First-principles data

monoclinic Al2B2Sb3As (space group No. 8) by r²SCAN+rVV10 → a-axis lattice constant 6.765 angstrom, b-axis lattice constant 3.909 angstrom, c-axis length 13.31 angstrom, crystal density 4.866 g/cm³, avg. NN distance r_NN 2.318 angstrom, mean nearest-neighbour (NN) distance of aluminum for a coordination number of 4 2.533 angstrom
trigonal W3VS7Te (space group No. 156), neutral S vacancy (site 4 of 7), supercell of 36 atoms by HSE03 → total spin magnetic moment of the cell 2.931 μB, largest on-site spin moment 0.998 μB
rhombohedral Sc8C3Se3O (space group No. 166), N substituting for C, sublattice concentration 1/6 by HSE06 → ΔE_sub -1.8 eV
RuFeIrSi (space group F-43m), (110) surface, 8.3 Å film by r2SCAN → calculated bandgap energy 0.0 eV
monoclinic TaWMo2S8 (space group No. 6), neutral antisite Mo on the S sublattice (site 5 of 8), supercell of 24 atoms by rVV10 → N(E) within ~0.4 eV of E_F 0.386 states/eV per atom
tetragonal Sc2Cu2In (space group No. 127), (100)-oriented surface, film thickness 14.3 Å by r²SCAN+D3(BJ)+SOC → work function 3.4 eV
tetragonal Hf3Mn2Fe (space group No. 123), (110)-oriented surface, film thickness 8.8 Å by PBEsol → net spin moment 0.6 μB/atom
tetragonal Cu3SiTe4 (space group No. 121), Co substituting for Cu (site 2 of 2), sublattice concentration 1/12 by LDA (remark: doubtful: it includes the strain energy of another functional's geometry) → ΔE_sub 0.8 eV